amorphous HfO2 with 6.7 OH per nm², reaction O-[C4H12NSi]* + HfCp(NMe2)3 → O-Hf(C5H5)(NMe2)2* + [C4H12NSi]NMe2 (HfCp(NMe2)3 = (cyclopentadienyl)tris(dimethylamido)hafnium) at a full inhibitor layer of bis(dimethylamino)dimethylsilane (bound by SiMe2(NMe2)2 + H* → SiC4H12N* + C2H7N; 1.7 per nm²), 1.19 nm² cell, gas at 10 Pa by transition-state theory on HSE06-D3(BJ)//r²SCAN+rVV10 (remark: not checked against measurements; a higher saddle may lie on the way; an unconfirmed saddle; one patch of a glass that a learned potential made; other bonds change too; with estimated vibrations) => log10 of the rate constant of the reaction from the adsorbed state in s⁻¹ (250 °C) -12.9
clean Ru(0001), reaction HfCp(NMe2)3 → C11H22HfN3* + H* (by C-H scission; HfCp(NMe2)3 = (cyclopentadienyl)tris(dimethylamido)hafnium) at a full inhibitor layer of butylphosphonic acid (bound by BuPO3H2 → PC4H10O3* + ½ H2; 5.7 per nm²), 1.57 nm² supercell, gas pressure 10 Pa by transition-state theory on optB88-vdW//r²SCAN+rVV10 (remark: not checked against measurements; a surface atom is drawn up, over an unknown barrier; from a constrained structure, not a true saddle; the reference layer relaxed to a lower form; with estimated vibrations) => log10 of the rate constant of the reaction from the adsorbed state in s⁻¹ (250 °C) -71.1
amorphous Al2O3 with 7.2 OH per 100 Å² of surface, reaction W(CO)6 → W(CO)5* + CO at a full inhibitor layer of aniline (bound by aniline + OH* → C6H6N* + H2O; 4.5 per nm²), 1.11 nm² supercell, gas pressure 10 Pa by transition-state theory on optB88-vdW//r²SCAN+rVV10 (remark: not checked against measurements; from a constrained structure, not a true saddle; one patch of a glass that a learned potential made; the slab has a lower form; with estimated vibrations) => log10 of the rate constant of the reaction from the adsorbed state in s⁻¹ (250 °C) -58.1
amorphous Ta2O5 with 4.7 OH per 100 Å² of surface, reaction [C4H12NSi]* + Ru(tmm)(CO)3 → [C4H12NSi]Ru(tmm)(CO)2* + CO (Ru(tmm)(CO)3 = tricarbonyl(trimethylenemethane)ruthenium) at a full inhibitor layer of bis(dimethylamino)dimethylsilane (bound by SiMe2(NMe2)2 + H* → SiC4H12N* + C2H7N; 3.1 per nm²), less one molecule per cell,, 1.27 nm² supercell, gas pressure 10 Pa by transition-state theory on ωB97M-V//r²SCAN+rVV10 (remark: not checked against measurements; an unconfirmed saddle; one patch of a glass that a learned potential made; the slab has a lower form; with estimated vibrations) => log10 of the rate constant of the reaction from the adsorbed state in s⁻¹ (250 °C) -4.7
clean W(110), reaction Hf(NMe2)4 → Hf(NMe2)3* + NMe2* (Hf(NMe2)4 = tetrakis(dimethylamido)hafnium) at a full inhibitor layer of (dimethylamino)trimethylsilane (bound by SiMe3(NMe2) → SiC5H14N* + ½ H2; 2.0 per nm²), 1.48 nm² supercell, gas pressure 10 Pa by transition-state theory on rev-vdW-DF2//r²SCAN+rVV10 (remark: not checked against measurements; an unconfirmed saddle; other bonds change too; the inhibitors move aside, over an unknown barrier; with estimated vibrations) => log10 of the rate constant of the reaction from the adsorbed state in s⁻¹ (250 °C) -8.7
amorphous WO3 surface bearing 4.1 OH groups per square nanometer, a model of the native oxide on W metal, reaction Mo(C6H6)2 → C12H11Mo* + H* (by C-H scission), 1.46 nm² supercell, gas pressure 10 Pa by transition-state theory on optB88-vdW//r²SCAN+rVV10 (remark: r2SCAN+rVV10 missed its lab check on sticking probabilities; a higher saddle may lie on the way; a lower path may exist; an electron probably moves on adsorption; may be too low, as electrons probably enter the slab's coarsely sampled conduction band; one patch of a glass that a learned potential made; the adsorbed molecule is an ion; the path was followed in a higher electronic state; with estimated vibrations) => log10 of the rate constant of the reaction from the adsorbed state in s⁻¹ (250 °C) -3.3
amorphous SiO2 with 4.1 OH per 100 Å² of surface, reaction WF6 → WF5* + F* at a full inhibitor layer of acetic acid (bound by AcOH + OH* → C2H3O2* + H2O; 3.4 per nm²), 1.45 nm² supercell, gas pressure 10 Pa by transition-state theory on optB88-vdW//r²SCAN+rVV10 (remark: not checked against measurements; one patch of a glass that a learned potential made; the slab has a lower form; with estimated vibrations) => log10 of the rate constant of the reaction from the adsorbed state in s⁻¹ (400 °C) 2.5
clean (100) surface of TiN, reaction [C5HF6O2]* + Ru(tmm)(CO)3 → [C5HF6O2]Ru(tmm)(CO)2* + CO (Ru(tmm)(CO)3 = tricarbonyl(trimethylenemethane)ruthenium) at a full inhibitor layer of hexafluoroacetylacetone (enol) (bound by Hhfac → C5HO2F6* + ½ H2; 2.8 per nm²), less one molecule per cell,, 1.78 nm² supercell, gas pressure 10 Pa by transition-state theory on rev-vdW-DF2//r²SCAN+rVV10 (remark: not checked against measurements; a structure isn't fully relaxed; from a constrained structure, not a true saddle; its electronic state is in doubt; with estimated vibrations) => log10 of the rate constant of the reaction from the adsorbed state in s⁻¹ (250 °C) -20.7